| Formula | Symmetry | System | experiment | Theory | Remark | Result |
|---|---|---|---|---|---|---|
| Ta3WC4 | C2/m | -3% biaxial strain in the (001) plane | - | PET-OMAD-S (machine-learned potential) | - | average volume per atom 10.4 Å³ per atom |
| GeSb2STe3 | - | sheet, -3% uniaxial strain in its plane, at right angles to a shortest lattice vector | - | DFT-r2SCAN | doubtful | shortest S–neighbor distance in the first coordination shell 2.571 Å; maximum first-shell bond length around sulfur 2.757 Å |
| Nb₃Ta₂ZrN₆ | No. 12 | at 8 GPa | - | PET-MAD-S 1.6 (machine-learned potential) | - | average volume per atom 10.7 Å³ per atom |
| Ru₂YP₂ | No. 139 | +1% uniaxial strain along [001] | - | DFT-PBE | - | average volume per atom 15.8 Å³ per atom |
| HFeSe₂ | No. 58 | - | - | DFT (LDA) | - | ΔEf -0.26 eV atom⁻¹ |
| InGaPAs | R3m | +1.5% biaxial strain in the (0001) plane | - | PBE0@PBE | doubtful: a single step from semilocal orbitals may not be sound here | calculated direct gap Eg,dir 0.744 eV |
| BiTaS₅ | No. 6 | - | - | DFT-PBE | - | average volume per atom 30.4 Å³ per atom |
| MoTaTi₂Si₄ | No. 25 | - | - | PET-OMat-S (machine-learned potential) | - | lowest zone-center optical phonon frequency (negative if imaginary) 109.9 cm⁻¹ |
| GaSe | No. 12 | - | GaSe (phase not stated): hole mass = 0.5 m_e (density-of-states, approximate value, p-type, Hall constant) | LDA (VWN) | - | harmonic mean of the directional hole effective masses 0.289 m₀ |
| NiRu₃Si₈ | No. 166 | on the lattice of Co3NiSi8 | - | DFT-PBE | - | DOS near EF (about ±0.4 eV) 0.420 states/eV per atom |
| AlB₇N₈ | No. 8 | at 4 GPa | - | PBE+D3(BJ) | doubtful | conduction-band effective mass 0.82 m₀ |
| TiO2 | Fd-3m | -2.4% uniaxial strain along [001], other dimensions held | unstrained TiO2 (phase not stated): refractive index = 2.58, size of the birefringence = 0.287 (single crystal); unstrained TiO2 (rutile, P42/mnm): electronic permittivity = 7 | DFT-PBE | - | lowest zone-center optical phonon frequency (negative if imaginary) -85.42 cm⁻¹; average electronic part of the relative permittivity 3.204; direction-averaged n(0) 1.790; double refraction (ne − no) -0.023 |
| ordered CdAl₀.₅In₁.₅O₄ | No. 166 | +1.2% biaxial strain in the (0001) plane | - | DFT-PBE | - | lattice parameter a 6.584 Å; cell parameter along the c axis 15.36 Å; crystal density 6.257 g/cm3; mean nearest-neighbour distance 2.094 Å; shortest O–neighbor distance in the first coordination shell 2.006 Å; maximum first-shell bond length around oxygen 2.263 Å |
| anti-CdCl2-type Cs₂O | - | -2.25% biaxial strain in the (0001) plane | - | DFT-r2SCAN | - | conduction-band effective mass 0.39 m₀ |
| Zr4Co4Sb3As | P-43m | - | - | PET-OMat-S (machine-learned potential) | - | B0 134 GPa |
| ZnGeO₃ | No. 8 | - | - | DFT-PBE | - | ΔEf -1.41 eV atom⁻¹ |